Simulation summary

PBEsol run on Al1 N3 Sc2 (P-3m1), +3% [1-100] uniaxial strain, lateral dimensions fixed finished: average nearest-neighbor distance ⟨d_NN⟩ = 2.164 Å, shortest center-to-vertex distance in the Sc coordination polyhedron = 2.219 Å, longest Sc–X distance (X = first-shell neighbor) = 2.242 Å
PBEsol run on MnO2 (P42/mnm), on the lattice of TcO2 finished: average nearest-neighbor distance ⟨d_NN⟩ = 1.875 Å, average distance from the Mn site to its 6 nearest neighbors = 1.947 Å
PBEsol run on Bi1 Ga1 In1 Sb1 (R3m), +3% biaxial (10-10) strain at constant perpendicular cell length finished: average nearest-neighbor distance ⟨d_NN⟩ = 2.804 Å, shortest center-to-vertex distance in the In coordination polyhedron = 2.888 Å, longest In–X distance (X = first-shell neighbor) = 2.902 Å
PBEsol run on zinc-blende GeC, +2% biaxial (001) strain at constant perpendicular cell length finished: average nearest-neighbor distance ⟨d_NN⟩ = 2.003 Å, shortest center-to-vertex distance in the Ge coordination polyhedron = 2.003 Å, longest Ge–X distance (X = first-shell neighbor) = 2.003 Å